Computed values

Al2AsIn3N3P (No. 6)
functional: PET-OMAD-S (machine-learned potential)
remark: doubtful: the cell and its end members may not have kept one structure
ΔE_mix vs. R3m In3Al2N4As and R3m In3Al2P4As: 86.77 meV/atom